Simulation summary

formula  system  method  lowest optical phonon at the zone centre (negative if imaginary) [cm⁻¹]
anatase titanium(IV) oxide  ε_biax = -2% in the (110) plane  PET-OMat-S (machine-learned potential)  100.3